Simulation summary

vdW-DF2 predicts that YLuO3 (R-3c, No. 167) (remark: doubtful: it includes the strain energy of another functional's geometry) has an E_f of -3.73 eV per atom. GGA-PBE gives Fe2Co3Ni3 (P-4m2, No. 115) (applied [110]–[001] shear of +4.5%) a magnetic moment of 1.48 μ_B/atom. GGA-PBEsol predicts that RuCo2NiSi8 (Cm, No. 8) (+1% [001] uniaxial strain) has an atomic volume of 13.3 Å³/atom. EAM (force field) gives Fe2CoPd2Ni (Amm2, No. 38) (-1.5% [010] uniaxial strain) an E(ε) − E(0) of 0.680 meV atom⁻¹ and a σ (uniaxial, tension positive) of -1.101 GPa.